Computed values

Calculations on tetragonal calcium ruthenium copper silicide CaRuCuSi2 [I-4m2, #119] with r2SCAN meta-GGA yield a density of 5.316 g/cm³, a mean distance to the nearest neighbour of 2.524 Å, a lattice constant a of 4.011 Å, a lattice constant c of 10.13 Å and a mean distance from the Ru site to its 4 nearest neighbours of 2.380 Å.
With r2SCAN meta-GGA, we obtain for rhombohedral Al3B2P3N2 [R3m, #160] a density of 2.759 g/cm³, a mean distance to the nearest neighbour of 1.944 Å, a lattice constant a of 3.330 Å and a lattice constant c of 42.02 Å.